Task: estimate the DFT-r2SCAN result for an In atom (neighbours O at 2.05, 2.07, 2.08, 2.15 and 2.44 Å; nearest metal Zn at 3.00 Å; 4.94 Å from the defect) at an O vacancy (charge +1; the missing O was bonded to 1 In, 1 Ga and 1 Zn; nearest metals Ga at 1.7 Å, Zn at 1.9 Å, In at 2.3 Å, Ga at 2.8 Å and Ga at 3.3 Å) in low-density a-InGaZnO<sub>4</sub> (ρ = 5.53 g/cm³) (remark: not checked against measurements; a learned potential made the glass; this method's Ga and In couplings were 30 to 70% too small in two measured radicals; the isotropic part lacks core polarization; this form is never the stable one in HSE06).
Answer: isotropic ¹¹⁵In hyperfine coupling 85.3 MHz, principal ¹¹⁵In hyperfine value (smallest in size) 80.4 MHz, principal ¹¹⁵In hyperfine value (middle in size) 80.9 MHz and principal ¹¹⁵In hyperfine value (largest in size) 94.5 MHz

Task: estimate the transition-state theory on optB88-vdW//r2SCAN+rVV10 result for the reaction O-H* + AlMe3 → O-AlMe2* + CH4 (AlMe3 = trimethylaluminium) at a full inhibitor layer of (dimethylamino)trimethylsilane (bound by SiMe3(NMe2) + H* → SiC3H9* + C2H7N; 2.8 per nm²), less one molecule per cell, on a-SiO<sub>2</sub> with an OH site density of 4.1 sites/nm² (supercell area 1.45 nm², p<sub>gas</sub> = 10 Pa) (remark: not checked against measurements; one patch of a glass that a learned potential made; the slab has a lower form; with estimated vibrations).
Answer: Arrhenius activation energy of the reaction from the adsorbed state (250 °C) 0.65 eV, log10 of the rate constant of the reaction from the adsorbed state in s⁻¹ (250 °C) 6.8, log10 of the reverse rate constant in s⁻¹ (250 °C) -12.3, Arrhenius activation energy of desorption of the gaseous product (250 °C) 0.17 eV, log10 of the rate constant of desorption of the gaseous product in s⁻¹ (250 °C) 11.2 and log10 of the reaction probability per collision (250 °C) -3.3